First-principles data

With PBEsol, we obtain for TaMoCoPt (Pmmm, no. 47) a transverse speed of sound in a polycrystal of 2.967 km/s and an elastic Debye temperature of 406.2 K. With PET-MAD-S 1.6+D3(BJ) (machine-learned potential), we obtain for HfZr3O8 (I-42m) a mean lattice thermal conductivity at 300 K of 3.653 W/(m K), a lattice thermal conductivity across the c axis at 300 K of 4.226 W/(m K), a lattice thermal conductivity along the c axis at 300 K of 2.505 W/(m K) and a mean lattice thermal conductivity at 300 K with a single isotope of each element of 3.659 W/(m K). Calculations on TiMnCoSn (F-43m) (+3% biaxial strain in the (001) plane) with r2SCAN yield a lowest optical phonon at the zone centre (negative if imaginary) of 202.0 cm⁻¹. With HSE06, we obtain for SnGe4C (I-4m2, no. 119) (+1.5% (001) biaxial strain, out-of-plane dimension fixed) (remark: doubtful: the average over energy may be far from the value at the Fermi level itself, and can even change the other way) a density of states within about 0.2 eV of the Fermi level of 0.080 states/eV per atom.